First-principles data

HSE06 predicts that silicon incorporated on the oxygen site in Al40O60 glass (site-averaged) (remark: this method failed its lab check; a learned potential made the glass) has an effective correlation energy U (charge +1) of -0.28 eV, an effective correlation energy U (charge 0) of 1.56 eV and an effective correlation energy U (charge -1) of -0.65 eV. HSE06 gives niobium incorporated on the silicon site in N18.18O45.45Si36.36 glass (site-averaged) (remark: this method failed its lab check in oxides; a learned potential made the glass; HSE06 spreads holes too much in silica) an effective correlation energy U (charge 0) of 1.90 eV.